An O atom (bonded to 1 Ga and 2 Zn; 3.88 Å from the defect) at an O vacancy holding two H (charge 0; as two H on metals; the missing O was bonded to 2 In and 1 Zn; nearest metals In at 2.0 Å, In at 2.4 Å, Zn at 3.2 Å, Ga at 3.3 Å and Ga at 3.6 Å) in amorphous InGaZnO4 was studied in HSE06 on r2SCAN geometries (remark: such values missed their lab check; a learned potential made the glass), where its ¹⁷O quadrupolar coupling constant C_Q equals 4.64 MHz.